Simulation summary

We ran HISS on Ir<sub>Si</sub> in quartz (SiO<sub>2</sub>) (space group P3<sub>2</sub>21, #154) (total spin moment of 1 μB in the -2 charge state and 2 μB in the -3 charge state, with a metastable structure in the -2 charge state) (remark: a lower electronic state was found; the spin is unsure; an unsure charge correction; such values missed their lab check) and found that its ΔE<sub>rel</sub> at q = -2, initial geometry q = -3 is 1.42 eV, its S (q = -2, from the q = -3 geometry) is 53, its effective phonon energy ħΩ in charge state -2, along the -2/-3 configuration coordinate is 22 meV, its ΔE<sub>rel</sub> at q = -3, initial geometry q = -2 is 1.76 eV, its S (q = -3, from the q = -2 geometry) is 57 and its effective phonon energy ħΩ in charge state -3, along the -2/-3 configuration coordinate is 26 meV.

When the gas-phase formation of AlHF<sub>2</sub> and AlH<sub>2</sub>F from AlF<sub>3</sub> and AlH<sub>3</sub> via ligand exchange is calculated with CCSD(T)//ωB97X-D3(BJ) (remark: not checked against measurements), the molar reaction enthalpy Δ<sub>r</sub>H at T = 298 K is -21.4 kJ/mol.

We ran rev-vdW-DF2 on CH3CC adsorbed on N-terminated ε-TaN(10-11) and found that its q<sub>Bader</sub>(ads) is -1.42 e, its adsorption-induced work function change at a coverage of one adsorbate per 1.12 nm² is -0.18 eV and its highest harmonic wavenumber of the adsorbate is 3009 cm-1.

We ran r2SCAN+rVV10//PBE0-D3(BJ) on the gas-phase reaction Al(CH3)2Cl → Al(CH3)2 + Cl (remark: not checked against measurements) and found that its enthalpy change for the reaction at 298 K is 506.0 kJ/mol.

We ran HSE06 on r2SCAN geometries on an O atom (bonded to 1 In, 1 Ga and 1 Zn at 1.86 to 2.09 Å) in In-Ga-Zn oxide (amorphous, 2:2:1 metal atomic ratio) (pristine, quenched model 2) (remark: such values missed their lab check; a learned potential made the glass; the sign means little, as η is near 1) and found that its ¹⁷O QCC (C_Q) is -3.67 MHz.

We ran r2SCAN+rVV10 on wurtzite-type Al<sub>0.67</sub>Sc<sub>0.33</sub>N with lanthanum substituted on 8.33% of the cation sites ((0001) film, ε<sub>xx</sub> = ε<sub>yy</sub> = +3%, single SQS cell (Al<sub>28</sub>Sc<sub>16</sub>La<sub>4</sub>N<sub>48</sub>)) and found that its Al effective coordination number is 3.9, its mean interatomic distance from Al to its bonded neighbors is 1.940 Å, its Sc effective coordination number is 4.2, its mean interatomic distance from Sc to its bonded neighbors is 2.123 Å, its La effective coordination number is 4.3 and its mean interatomic distance from La to its bonded neighbors is 2.373 Å.

When CH<sub>3</sub>I on Al/Sc-terminated Al<sub>3</sub>Sc(111) is calculated with detailed balance with unit sticking on RPBE//rev-vdW-DF2 (remark: the same calculation in rev-vdW-DF2 missed its lab check on binding energies), the log₁₀ of the desorption rate coefficient in s⁻¹ at 200 °C is 13.2, the log₁₀ of the desorption rate coefficient in s⁻¹ at 300 °C is 13.4 and the log₁₀ of the desorption rate coefficient in s⁻¹ at 400 °C is 13.6.

We ran r2SCAN+rVV10 on the etch step (*N)2(*NH)SiCl + HCl(g) → (*N)2SiCl2···*NH2 (HCl adding across the Si-N back bond (to *NH)) on β-Si3N4(0001) with 6.0 Cl and 6.0 NH per nm² (1.50 nm² cell) (remark: one edge is a state of the slab's back) and found that its calculated initial thin-slab band gap including surface states is 4.57 eV, its calculated gap between the highest occupied and lowest unoccupied levels of the thin slab at the TS, including surface states is 4.01 eV and its calculated electronic gap of the thin slab model with surface-bound products, counting surface states is 4.30 eV.

We ran rev-vdW-DF2 on the band of the rock of CH3 bonded to C (mixed with the C-C stretch of CH3 bonded to C; the higher in wavenumber of 2 such; 3 modes per cell) at the reacting site after the step Si-H* + Hf(NEtMe)4 → Si-Hf(NEtMe)3* + HNEtMe on (111) face of silicon with one hydrogen atom chemisorbed on each outermost atom (slab model with a cell area of 1.2 nm²) (remark: the product may have lower forms) and found that its intensity-weighted ⟨ν̃_harm⟩ is 1041 cm-1.

We ran RPBE ΔSCF on r2SCAN+rVV10 geometries on an N atom (bonded to 3 C) of gaseous 1-dimethylamino-2-methyl-2-propanol (Hdmamp) (single molecule in vacuum) and found that its N 1s photoelectron peak position on a vacuum-referenced binding-energy scale calibrated with one experimental line is 404.75 eV and its ΔE<sub>B</sub>(N 1s) relative to N bound to 3 H in NH<sub>3</sub>(g) is -0.77 eV.

We ran r2SCAN on interstitial Zr in monoclinic ZrO2 (space group P21/c) (charge +2) (remark: such values missed their lab check) and found that its initial-state O 1s core-level binding energy shift relative to the pristine crystal for an atom 2.5 Å from the defect center (higher value of 2 inequivalent site types at that distance) is 0.63 eV, its initial-state shift in O 1s core-electron binding energy (ΔCEBE) from its perfect-crystal value, for a single atom 3.2 Å from the defect center is 0.37 eV and its initial-state shift in O 1s core-electron binding energy (ΔCEBE) from its perfect-crystal value, for a single atom 3.4 Å from the defect center is 0.20 eV.

When a Ga atom (bonded to 4 O; 3.35 Å from the defect) at an O vacancy holding one H (charge +1; as H on metal; the missing O was bonded to 2 In and 2 Ga; nearest metals Ga at 2.0 Å, In at 2.1 Å, Ga at 2.3 Å, In at 2.7 Å and Ga at 3.3 Å) in amorphous indium gallium oxide with an atomic In:Ga ratio of 3:1 is calculated with HSE06 on r2SCAN geometries (remark: such values missed their lab check; a learned potential made the glass; the sign means little, as η is near 1), the C_Q(⁷¹Ga) is -12.2 MHz.